DFT results

We ran LDA (VWN) on delta-Ni2Al3 and found that its computed E_g is 0.0 eV.

When Ba2SbVO6 (P4/mmm) ((110)-layered antiferromagnetic order) is calculated with DFT (PBE), the computed E_g is 0.0 eV.

We ran r2SCAN meta-GGA on Na5CrF8 (R-3m) and found that its net magnetic moment μ is 0.2 μB per atom.

When a sheet of In2SeS is calculated with HSE06@PBE (remark: doubtful), the CBM depth below vacuum is 4.2 eV.